orthorhombic Ba3SrZn8Al2Sn6 (Fmm2) / PET-MAD-S 1.6 (machine-learned potential) / Voigt–Reuss–Hill shear modulus 26.71 GPa / modulus of elasticity (Hill average) 67.99 GPa / highest zone-center phonon frequency of the computed cell 201.9 cm^-1 / ΔE_mix vs. P-4m2 Ba2Zn4AlSn3 and P-4m2 Sr2Zn4AlSn3 2.091 meV per atom / Poisson's ratio (Voigt–Reuss–Hill average) 0.273 / longitudinal wave velocity of the polycrystalline aggregate 3.736 km/s
tetragonal SnGeSi2O8 (P-4), neutral Sn monovacancy, relative to the pure elements, supercell of 48 atoms / r²SCAN / energy of formation 9.55 eV
rhombohedral ordered In0.6Al0.4N (R-3m), neutral In monovacancy (site 2 of 2), 40 atoms per supercell / TM / total spin magnetic moment of the cell 2.95 Bohr magnetons / maximum site-projected spin moment 0.152 Bohr magnetons
tetragonal Ba2IrO4 (I4/mmm), Sc on the Ir site, 1/5 substitution / GGA-PBEsol / length of lattice vector a 4.000 Å / c 13.25 Å / mean dopant-site bond length (CN = 6) 2.090 Å / per-atom volume change ΔV/V0 0.845 %